Task: estimate the ωB97X-D3(BJ) result for the gas-phase reaction Mo(cyclo[CH2CHCHCHCHCHCH])(CO)2 + Si(OH)(NH2)3 → MoH(cyclo[CH2CHCHCHCHCHCH])(OSi(NH2)3)(CO)2 (second reactant: a molecular model of a silanol on nitride; surface modeled: silicon nitride).
Answer: entropy of activation at 298 K with respect to the free reactants (singlet channel, 1 bar standard state) -199.8 J/(mol K) and zero-point energy correction to the activation enthalpy from separated reactants (singlet pathway) -7.3 kJ/mol

Q: What does ωB97X-D3(BJ) give for the gas-phase addition WO2Cl2 + SiH4 → WO(SiH3)(OH)Cl2?
A: The entropy of activation at 298 K with respect to the free reactants (singlet channel, 1 bar standard state) is -140.0 J/(mol K) and the zero-point energy correction to the activation enthalpy from separated reactants (singlet pathway) is 0.4 kJ/mol.

Task: estimate the ωB97X-D3(BJ) result for the gas-phase silylation Ru(CH3)Cp(CO)2 + Si2H6 → Ru(SiH3)Cp(CO)2 + SiH3CH3.
Answer: entropy of activation at 298 K with respect to the free reactants (singlet channel, 1 bar standard state) -186.2 J/(mol K) and zero-point energy correction to the activation enthalpy from separated reactants (singlet pathway) 8.6 kJ/mol

Q: What does ωB97X-D3(BJ) give for the gas-phase ligand exchange In(CH3)3 + Si2H6 → InH(CH3)2 + CH3SiH2SiH3?
A: The entropy of activation at 298 K with respect to the free reactants (singlet channel, 1 bar standard state) is -179.6 J/(mol K) and the zero-point energy correction to the activation enthalpy from separated reactants (singlet pathway) is 8.8 kJ/mol.

Q: What does ωB97X-D3(BJ) give for the gas-phase silylation reaction Al(CH$_3$)$_2$Cl + SiH$_2$Cl$_2$ → Al(SiHCl$_2$)(CH$_3$)$_2$ + HCl?
A: The entropy of activation at 298 K with respect to the free reactants (singlet channel, 1 bar standard state) is -161.6 J/(mol K) and the zero-point energy correction to the activation enthalpy from separated reactants (singlet pathway) is -4.7 kJ/mol.

Task: estimate the ωB97X-D3(BJ) result for the gas-phase reaction MoH2Cp2 + HOSiH2OSiH2OH → MoH(OSiH2OSiH2OH)Cp2 + H2 (path: proton relay through the neighboring OH; second reactant: a molecular model of a pair of neighbouring silanols; surface modeled: silica).
Answer: entropy of activation at 298 K with respect to the free reactants (singlet channel, 1 bar standard state) -200.4 J/(mol K) and zero-point energy correction to the activation enthalpy from separated reactants (singlet pathway) -3.8 kJ/mol

Task: estimate the ωB97X-D3(BJ) result for the gas-phase silylation Ru(C2H5)Cp(CO)2 + SiH4 → Ru(SiH3)Cp(CO)2 + C2H6.
Answer: entropy of activation at 298 K with respect to the free reactants (singlet channel, 1 bar standard state) -142.8 J/(mol K) and zero-point energy correction to the activation enthalpy from separated reactants (singlet pathway) 0.7 kJ/mol

Q: What does ωB97X-D3(BJ) give for the gas-phase silylation Ni(CH2CHCH2)2 + SiH4 → Ni(CH2CHCH2)(SiH3) + CH3CHCH2?
A: The entropy of activation at 298 K with respect to the free reactants (singlet channel, 1 bar standard state) is -136.3 J/(mol K) and the zero-point energy correction to the activation enthalpy from separated reactants (singlet pathway) is 5.7 kJ/mol.

Task: estimate the ωB97X-D3(BJ) result for the abstraction reaction SiHCl$_3$ + SiH$_3$ → SiHCl$_2$ + SiH$_3$Cl in the gas phase.
Answer: entropy of activation at 298 K with respect to the free reactants (doublet channel, 1 bar standard state) -142.0 J/(mol K) and ΔZPE‡ (doublet, relative to separated reactants) 8.8 kJ/mol

Q: What does ωB97X-D3(BJ) give for the gas-phase silylation reaction TiF$_4$ + Si$_2$H$_6$ → Ti(SiH$_3$)F$_3$ + SiH$_3$F?
A: The entropy of activation at 298 K with respect to the free reactants (singlet channel, 1 bar standard state) is -153.1 J/(mol K) and the zero-point energy correction to the activation enthalpy from separated reactants (singlet pathway) is 6.5 kJ/mol.

Task: estimate the ωB97X-D3(BJ) result for the gas-phase ligand-exchange reaction TiBr$_4$ + SiH(CH$_3$)$_3$ → TiHBr$_3$ + SiBr(CH$_3$)$_3$.
Answer: entropy of activation at 298 K with respect to the free reactants (singlet channel, 1 bar standard state) -165.3 J/(mol K) and zero-point energy correction to the activation enthalpy from separated reactants (singlet pathway) 3.5 kJ/mol

Task: estimate the ωB97X-D3(BJ) result for the gas-phase ligand-exchange reaction IrCl3 + Si2H6 → IrHCl2 + SiH3SiH2Cl.
Answer: entropy change from separated reactants to the triplet-path TS at 298 K and 1 bar -176.6 J/(mol K) and zero-point vibrational energy (ZPVE) contribution to the enthalpy of activation from the isolated reactants on the triplet surface 6.9 kJ/mol